Simulation summary

Calculations on AlInSrO₄ (R-3) with DFT-r2SCAN yield a formation enthalpy of -2.68 eV per atom.
With r2SCAN+rVV10, we obtain for NiBi₆Ca₅O₁₂Cl₆ (Pm) a formation enthalpy of -2.09 eV per atom.
With DFT-r2SCAN, we obtain for Ni₂NbHf (Pm) a formation enthalpy of -0.32 eV per atom.
With DFT-r2SCAN, we obtain for FePd2Be3 (P4/mmm) a formation enthalpy of -0.37 eV per atom.